Compound & Symmetry & Theory & Volume [Å³/atom] \\
\hline
PdRh2Se4 & Fd-3m & r2SCAN & 20 \\